compound & space group & case & functional & remark & result & expt. \\
\hline
Sr2Pt4Al3Si & C222 & nickel on the aluminum site (4-fold site), substituted fraction x = 1/9 & DFT (PBEsol) & doubtful & substitution energy 1.27 eV & - \\
alpha-NbO2 & I41/a & neutral O vacancy (site 3 of 4), 48-atom cell & hybrid DFT (HSE06) & - & calculated widest gap near the Fermi level 1.188 eV; calculated gap between filled and empty levels 1.188 eV & undoped NbO2 (I41/a): band gap = 0.88 eV \\
(001) Pd8GaTe2 surface & P-1 & d_slab = 12.7 Å & r2SCAN+SOC & doubtful: it includes the strain energy of another functional's geometry & surface energy 0.80 J/m² & - \\
La4In3 & R-3 & - & hybrid DFT (HSE06) & - & calculated band gap 0.00 eV & - \\